Calculated properties

| formula | space group | case | theory | result |
|---|---|---|---|---|
| tetragonal TiRhPtAu(100) surface | No. 119 | film thickness 9.9 Å | PET-MAD-S 1.6 (machine-learned potential) | E_surf 2.13 J m⁻² |
| tetragonal ordered Ta0.1Nb0.9 | No. 123 | - | DFT-r2SCAN | mean atomic volume 18.0 Å³/atom |